First-principles data

Q: What does DFT (r2SCAN) give for the C_O–N_O pair in α-quartz SiO2 (space group P3221, no. 154) (in its lowest form at each charge) (remark: depends on the cell's size; not checked against measurements)?
A: The pressure coefficient of ε(+1/0) − EV is 49 meV/GPa and the pressure coefficient of EC − ε(+1/0) is 44 meV/GPa.

Q: What does DD-PBE0 on HSE06 geometries give for La on Al's site next to Zr on Al's site in α-Al2O3 (space group R-3c) (charge +2, spin 1/2, about C1 symmetry, nucleus: Al with 6 O at 1.78 to 2.03 Å, 1.97 Å from the atom with the most spin) (remark: the isotropic part lacks core polarization)?
A: The ²⁷Al isotropic hyperfine coupling constant is -14.4 MHz and the b(²⁷Al) = (A∥ − A_iso)/2 is 0.61 MHz.

Q: What does optB88-vdW on rev-vdW-DF2 geometries give for an ordered monolayer of the phosphonic acid C8H19O3P (R-PO(OH)2 → RPO3H* + ½ H2, R = octyl) on Ru(10-10) (clean surface) (3.49 molecules per nm², 2 per cell) (remark: not checked against measurements)?
A: The per-molecule reaction energy ΔEr (from the uncoated surface and gaseous reactant, ΔEr < 0 favorable) is -3.27 eV.

Task: estimate the r2SCAN+rVV10 result for (La,V)-codoped HfO2 in the non-polar Pbcn phase, with La on 3.12% and V on 3.12% of cation sites (stress-free, one quasi-random Hf30LaVO64 cell) (remark: not checked against measurements).
Answer: pseudocubic lattice parameter, shortest axis 4.922 Å, intermediate pseudocubic lattice constant 5.195 Å and max(apc, bpc, cpc) 5.698 Å

Task: estimate the ωB97X-D3(BJ) result for AlF3 + GeH2 → Al(GeH2F)F2 (insertion, gas phase).
Answer: relative entropy ΔS of the singlet TS in step 2 of 2 at 298 K and 1 bar (separated reactants as zero) -148.9 J/(mol K) and zero-point part of the activation enthalpy with respect to the separated reactants in step 2 of the 2-step singlet mechanism 12.4 kJ mol⁻¹

Q: What does DFT (r2SCAN) give for substitutional S on the Ge site at the 90° Shockley partial dislocation in Ge (space group Fd-3m, no. 227) (Burgers vector 1/6⟨112⟩, line along ⟨110⟩, glide plane (111), core structure: glide set, with the double-period reconstruction, one defect per 16.1 Å of line) (remark: this method missed its lab check in Si)?
A: The binding energy to the dislocation (positive = attractive) for a mid-gap Fermi level, charge state 0 at the core and +1 in the bulk is 1.42 eV and the Eb to the dislocation (q = 0, Eb > 0 attractive) is 1.55 eV.

Task: estimate the r2SCAN+rVV10//rev-vdW-DF2 result for the reaction Ir(EtCp)(cod)* + O* → Ir(cyclo[C(CH2CH2)CHCHCHCH])(cod)* + OH* on Ir(100) (cod: 1,5-cyclooctadiene) (remark: the same calculation in rev-vdW-DF2 missed its lab check; a lower path, on which other bonds change too, may exist).
Answer: activation energy relative to the separately adsorbed reactants 0.84 eV

Q: What does DFT (r2SCAN) give for an In atom (bonded to 6 O; 3.28 Å from the defect) at an O vacancy (charge 0; the missing O was bonded to 1 In, 1 Ga and 2 Zn; nearest metals Ga at 1.3 Å, Zn at 1.8 Å, Zn at 1.9 Å, In at 2.4 Å and In at 3.3 Å) in amorphous mixed oxide of indium, gallium and zinc in the atomic proportions 2:3:1 (remark: not checked against measurements; a learned potential made the glass; with the core hole its sign may differ)?
A: The initial-state In 1s core-level shift (CLS) from the mean In binding energy in the defect-free film is -0.72 eV and the initial-state In 1s core-level shift (CLS) from the same atom's binding energy in the pristine structure is -0.83 eV.

Q: What does DFT (r2SCAN) give for an O atom (bonded to 4 In; 2.99 Å from the defect) at an O vacancy (charge +2; the missing O was bonded to 2 In and 1 Ga; nearest metals Ga at 2.1 Å, In at 2.4 Å, In at 2.4 Å, In at 3.5 Å and Ga at 3.7 Å) in amorphous mixed oxide of indium, gallium and zinc in the atomic proportions 3:2:1 (remark: such values missed their lab check; a learned potential made the glass)?
A: The ¹⁷O quadrupolar coupling constant C_Q is -1.53 MHz and the asymmetry ηQ of the quadrupole coupling tensor is 0.79.

Task: estimate the hybrid DFT (HSE06) result for V_As near the HfO2/GaAs(110) interface (5.0 Å into the GaAs from interface 1, the upper (110) face of GaAs against HfO2, at a site bonded to 4 Ga) (remark: one site in one model; a metastable level; the defect moves or rebonds away from this site; this method missed its lab check).
Answer: -2/-3 CTL relative to the GaAs VBM 0.69 eV, conduction band minimum of GaAs minus the (-2/-3) charge transition level 0.56 eV, trap energy ET − EV for the -2/-3 transition, with respect to the a-HfO2 valence band 4.12 eV and (-2/-3) charge transition level below the CBM of amorphous HfO2 1.44 eV

Task: estimate the PBE0-D3(BJ)//ωB97X-D3(BJ) result for the gas-phase oxidative addition CuCp + CH3CH2I → Cu(C2H5)CpI (remark: the same calculation in ωB97M-V missed its lab check on transition metals' reaction enthalpies; a species has a lower, rearranged form).
Answer: ΔHr(T = 298 K) -106.8 kJ mol⁻¹

Task: estimate the LC-ωPBE-D3(BJ)/SMD//B3LYP-D4 result for silicon nitride Si-N scission by OH⁻ with N(CH3)4⁺ (aqueous, cluster model Si(NH2)(OH)2-N(SiH3)2) (3 further explicit waters, etchant at 1 mol/L, its parts already together, associative path) (remark: this method missed its lab check; the change with temperature is unreliable; ωB97M-V's Si-N barriers are far below those from measured etch rates).
Answer: log10 of the per-bond transition state theory rate in s⁻¹ at 80 °C with 1 M preformed etchant complex 3.5